compound & system & functional & ²⁷Al nuclear quadrupole coupling constant (NQCC) [MHz] & spin density integrated over the atom's Voronoi cell [electrons] \\
\hline
AlN & vanadium at the aluminum position, charge -1, spin 3/2, about C1 symmetry, nucleus: Al with 4 N at 1.83 to 1.91 Å, 3.12 Å from the atom with the most spin & DD-PBE0 on HSE06 geometries & -4.95 & 0.017 \\